DFT results

With r2SCAN+U, we obtain for K₂PuW₃O₁₂ in R3̄m a mean Bader basin volume V_Bader of K of 23.9 Å3, a mean Bader basin volume V_Bader of Pu of 16.2 Å3, a mean Bader basin volume V_Bader of W of 8.5 Å3 and a mean Bader basin volume V_Bader of O of 16.0 Å3.